Calculated properties

LDA predicts that Ir3O4 in Fd-3m has a net magnetic moment μ of 0.0 Bohr magnetons per atom.